Computed values

Crystal & Symmetry & System & Method & Remark & Result \\
\hline
CsCl-type OsAl & - & - & PBEsol & - & density of states within about 0.2 eV of the Fermi level 0.635 states/eV per atom; mean Fermi velocity 7.103 10⁵ m/s \\
monoclinic Al$_5$N$_4$As & Cm, monoclinic & neutral Al monovacancy (next to 3 N), 30-atom cell, chemical potentials of the pure elements & PBEsol & - & defect formation energy 4.60 eV \\
In2Ga2PSb3 & R-3m & (11-20) surface, 9.9 Å film & r2SCAN & doubtful & density of states within about 0.2 eV of the Fermi level 0.394 states/eV per atom \\
tetragonal MgY$_2$Ag$_5$ & I4/mmm, tetragonal & neutral Ag monovacancy (next to 8 Ag, 2 Mg and 4 Y), cell size N$_{atoms}$ = 32 & HSE06 & - & density of states within about 0.4 eV of the Fermi level 0.444 states/eV per atom \\
B2 MnPd & Pm-3m & Nb substituting for Pd, 1 in 16 & AM05 & doubtful: it includes the strain energy of another functional's geometry & substitution energy 1.56 eV \\
orthorhombic Ti$_3$Nb$_{13}$ & Amm2, orthorhombic & Sc at the Nb position (site 3 of 7), 1 in every 26 substituted & r2SCAN & - & lattice constant a 6.609 Å; lattice constant b 9.374 Å; lattice constant c 9.271 Å; mean distance from the doped site to its 8 nearest neighbours 2.924 Å; change in volume per atom 0.558 % \\
MgLaPd2Al & P4/nmm & (100) surface, 10.7 Å film & PBEsol & - & surface energy 1.12 J/m² \\
orthorhombic BaSnS$_3$ & Pnma, orthorhombic & (001) face, 14.5 Å thick film & HSE06 & - & electron affinity 3.42 eV \\